Simulation summary

DFT-PBE predicts that the (10-10) hexagonal MoRuP surface (P-62m) (10.5 Å film) has a mean nearest-neighbor separation of 2.354 Å, a slab thickness between the outermost nuclei of 8.998 Å and a separation of the closest pair of atoms of 2.246 Å.
DFT-r2SCAN gives L12 Ag3Au (Pm-3m) a D(E) averaged from about 0.4 eV below to about 0.4 eV above EF of 0.262 states/eV per atom, a Hill shear modulus of 30.18 GPa, a Young's modulus (Voigt–Reuss–Hill average) of 83.28 GPa, a maximum zone-centre vibrational frequency of the computational cell of 159.9 cm⁻¹, an alloy formation energy referenced to the Fm-3m phases of silver and gold of -58.19 meV atom⁻¹ and a VRH Poisson's ratio of 0.380.
DFT-PBE gives the (11-20) rhombohedral ordered PbS0.5Se0.5 surface (R-3m) (6.5 Å film) an electron work function of 4.3 eV.
DFT-PBEsol gives the (0 1 0) orthorhombic Ta3CN2 surface (Amm2) (13.7 Å film) a D(E) averaged from about 0.2 eV below to about 0.2 eV above EF of 0.373 states/eV per atom.